Simulation summary

According to r2SCAN, Ni3Co (space group Pmma) has a formation enthalpy of 0.02 eV atom⁻¹.
At the r2SCAN level, Hf2CrN2 (space group I4/mmm) shows a volume per atom of 12.2 Å^3/atom.
According to r2SCAN, CaSeO4 (space group Cmcm) has a magnetization M of 0.00 Bohr magnetons per atom.
According to r2SCAN+rVV10, PbSr4Te5 (space group I4/m) has a volume per atom of 36.6 Å^3/atom.
At the MS2 level, Nb2TaHfS2 (space group P4mm) shows a density of 9.57 g/cm3 and a DOS(E_F) of 0.55 per eV per atom.
According to HSE06, V3Sr5O12F (space group P6_3/m) has a calculated lowest direct bandgap of 5.81 eV, a density of 4.11 g/cm3 and a decomposition energy ΔE_d (compound minus competing phases) of -38 meV/atom.
According to the RPA on a reaction (on r2SCAN's orbitals), Pd2Sn (space group Pnma) (reaction: uptake_S) has an energy released on reaction with solid S (RPA) of 0.33 eV per S atom.
According to PBEsol+DMFT at 600 K with a fixed double counting, Ga8Pd6Mg (space group R-3) has a proportion of states on the magnetic ions at the poorer edge of the DMFT band gap, defined as 0 if the gap is absent or set by a broad band of 0.00 %.
At the r2SCAN level, NbCu2O3 (space group Pc) shows a volume per atom of 11.6 Å^3/atom.
According to r2SCAN, a (010)-oriented surface of BN (space group Amm2) (alternate slab termination) has a γ_surf of 0.53 J/m^2.
At the r2SCAN level, AlInSrO4 (space group P2_12_12_1) shows a magnetization M of 0.00 Bohr magnetons per atom.
According to r2SCAN, Ni16Ca5H19 (space group P4/mmm) has a volume per atom of 8.6 Å^3/atom.
According to r2SCAN, Nd3Tb3CrBiTe (space group P-6) (remark: 4f levels left out) has a calculated band gap of 0.00 eV.
According to r2SCAN+rVV10, Ag2Fe3HfAs4 (space group Pm) has a density of 8.61 g/cm3, a decomposition energy ΔE_d (compound minus competing phases) of 145 meV/atom, a cohesive energy of 4.18 eV atom⁻¹ and a DOS(E_F) of 0.42 per eV per atom.
At the r2SCAN level, Y2SrBaS5 (space group P4/mmm) shows a volume per atom of 28.7 Å^3/atom.
At the r2SCAN level, HoNiPb5 (space group Pm) shows a volume per atom of 27.1 Å^3/atom.
At the r2SCAN level, Cs20P6SI14 (space group P-3) shows a modulus of rigidity (G) of 4 GPa and a Young's modulus of elasticity of 10 GPa.
According to PBEsol+DMFT at 600 K with a fixed double counting, Sn13Co2 (space group P-1) has a proportion of states on the magnetic ions at the poorer edge of the DMFT band gap, defined as 0 if the gap is absent or set by a broad band of 0.00 %.
According to r2SCAN+U+rVV10, Ba5SrNd2Fe4O15 (space group Cc) has a modulus of rigidity (G) of 52 GPa and a Young's modulus of elasticity of 132 GPa.
According to r2SCAN+rVV10, Co3Ce2P2N2 (space group Cmcm) has a formation enthalpy of -1.12 eV atom⁻¹.
At the r2SCAN level, Pd2Ca2O5 (space group Pbam) shows a volume per atom of 12.8 Å^3/atom.
According to r2SCAN, AlInBaSi (space group P2_1/c) has a volume per atom of 27.2 Å^3/atom.
At the r2SCAN+DMFT at 600 K with a fixed double counting level, FeTe2 (space group Pnma) (double counting: fixed, bands: r2scan, kelvin: 600) shows a proportion of states on the magnetic ions at the poorer edge of the DMFT band gap, defined as 0 if the gap is absent or set by a broad band of 0.00 %.
At the r2SCAN+rVV10 level, Cr2ZrSe5 (space group Cmc21) shows a volume per atom of 22.2 Å^3/atom.
At the r2SCANh level, BaSrLuBiO6 (space group Pc) shows a calculated band gap of 3.37 eV.
At the r2SCAN level, RhTi4N3 (space group R-3m) shows a formation enthalpy of -1.62 eV atom⁻¹.
According to r2SCAN+rVV10, Rh2SbTe6 (space group Pca21) (no spin) has a density of 7.50 g/cm3, a cohesive energy of 3.54 eV atom⁻¹ and a DOS(E_F) of 0.111 per eV per atom.
At the r2SCAN level, TcSc6O12 (space group R-3) shows a density of 4.34 g/cm3 and a cohesive energy of 6.74 eV atom⁻¹.
At the r2SCAN level, Fe3Ir4Si (space group R-3m) shows a volume per atom of 13.3 Å^3/atom.
At the r2SCAN level, Sc2YGe (space group P4_2/n) shows a formation enthalpy of -0.57 eV atom⁻¹.
According to r2SCAN+rVV10, Al2C3N6 (space group R-3c) has a volume per atom of 10.5 Å^3/atom.
According to r2SCAN+rVV10, BiInNb3 (space group P4/nmm) has a volume per atom of 21.2 Å^3/atom.